Calculated properties

## Fe-Co compound Fe4Co5 (I4/mmm, no. 139)
DFT-PBEsol results
elastic modulus C13: 182.5 GPa
elastic modulus C33: 304.8 GPa
elastic modulus C44: 149.4 GPa
maximum local spin moment: 2.628 Bohr magnetons
Voigt-Reuss-Hill Poisson ratio ν_VRH: 0.298
speed of sound (longitudinal, polycrystalline): 6.408 km/s

## calcium cerium silver sulfide (Ca2CeAgS4) (P2/m, no. 10)
DFT-PBEsol results
formation energy: -1.66 eV atom⁻¹